DFT results

the RbS₂Sc(10-11) surface (space group R-3m, no. 166) was studied in r²SCAN, where its surface formation energy equals 0.46 J/m².
Within r²SCAN, TlCu4S3 (space group P4/mmm) is found to have an atomic volume of 17.5 Å^3/atom.
Within r²SCAN, the Be₃NiTa₂(11-20) surface (space group R-3m, no. 166) is found to have a surface formation energy of 2.90 J/m².
Pb₂Sr (space group Pnma, no. 62) was studied in HSE (remark: without spin-orbit coupling), where its calculated bandgap energy equals 0.00 eV.
Within r²SCAN, A15 Mo₃Pt (space group Pm-3n, no. 223) is found to have a formation energy per atom of -0.10 eV per atom.
Ga₂PtTe₄ (space group I4/m, no. 87) was studied in HSE06+D3, where its formation energy per atom equals -0.37 eV per atom.
Within r²SCAN, MgNbP₅Sc₃ (space group P6₃mc, no. 186) is found to have a calculated bandgap energy of 0.00 eV.
Within r²SCAN, TmMgS2 (space group Fd-3m) is found to have an atomic volume of 18.7 Å^3/atom.
Within r²SCAN, Pd2Cu5Be5 (space group P4/nmm) is found to have a width of the energy window where the principal components of Re ε differ in sign of 0.00 eV, a C* of 16, a lightness in CIE L*a*b* colour space of 93, an a* of 0.00, a b* (yellowness/blueness) of 16 and a smallest eigenvalue of the plasma frequency tensor of 7.44 eV.
Within r²SCAN, OPb (space group P4/nmm, no. 129) is found to have a shear modulus μ of 12 GPa and a Young's modulus of 30 GPa.
Within r2SCAN+DMFT at 600 K with no U on the anions, paramagnetic, at long wavelengths, Cr₂O₆Te (space group P4₂/mnm, no. 136) is found to have a long-wavelength index of refraction from dynamical mean-field theory of 2.32.
Within r²SCAN, LaMoO₆SrV (space group P2₁, no. 4) is found to have an atomic volume of 12.3 Å^3/atom.
Within r²SCAN, AgCu2AlGeS5 (space group Cc) is found to have a net magnetization of 0.00 μ_B/atom.
Within r2SCAN+rVV10, GeLi₃Rh₃Sn₂TiZr₂ (space group I-4m2, no. 119) is found to have a net magnetization of 0.00 μ_B/atom.
Within MPB, on r2SCAN with the gap of HSE06, Hf₄O₁₆Sn₃Ti (space group P1, no. 1) is found to have a shortest anomalous-dispersion wavelength λ_min of a waveguide of 578 nm.
Within r2SCAN+rVV10, NdHf3S6 (space group I41/amd) is found to have an atomic volume of 22.1 Å^3/atom.
O₁₂TaY₆ (space group R-3, no. 148) was studied in r²SCAN, where its atomic volume equals 13.5 Å^3/atom.
Nb7Si2N10 (space group P63/mmc) was studied in r²SCAN, where its formation energy per atom equals -1.27 eV per atom.
Within HSE, IrTl₂Zn (space group P4₂/mnm, no. 136) is found to have a calculated min. direct gap of 0.49 eV.
O₈SnZr₃ (space group Pc, no. 7) was studied in HSE, where its calculated min. direct gap equals 5.14 eV, its volumetric mass density equals 6.14 g/cm³ and its formation energy with respect to competing phases equals 32 meV per atom.
Within r²SCAN, Cs₄Ga₂SnTe₈Zn (space group Cc, no. 9) (temperature: 300) is found to have a lattice thermal conductivity along the most conductive direction at room temperature (BTE, r2SCAN) of 0.30 W/(m·K), an average lattice thermal conductivity κL at room temperature without isotope scattering (Boltzmann transport equation, r2SCAN) of 0.25 W/(m·K), a 4-phonon to total scattering rate ratio for heat-carrying modes (phonon BTE, r2SCAN, 300 K) of 21.6 %, a phonon MFP at 50% of cumulative κL at room temperature from the Boltzmann transport equation with r2SCAN of 13.5 nm, a r2SCAN phonon thermal conductivity in the a direction at room temperature from Boltzmann transport theory of 0.30 W/(m·K) and a κ_lat,b (300 K, BTE, r2SCAN) of 0.29 W/(m·K).
AsNaSiTe (space group Pca2₁, no. 29) was studied in at 0 K, r2SCAN, where its maximum rij^S equals 3.20 pm/V, its clamped Pockels figure of merit n³r maximised over direction equals 63.8 pm/V and its maximum clamped n³r/ε (ε along the applied field) equals 6.85 pm/V.
ordered Hf₀.₅Ti₀.₅O₂ (space group P2₁/c, no. 14) was studied in Meep, on r2SCAN with the gap of HSE06, where its zone efficiency of a planar lens at 365 nm equals 86 %.
the PdSe₆V₂(20-1) surface (space group C2/m, no. 12) was studied in r2SCAN+rVV10, where its surface formation energy equals 0.21 J/m².